Calculated properties

When α-NaN<sub>3</sub> is calculated with DFT-r2SCAN, the shortest distance from Na to another atom is 2.438 Å.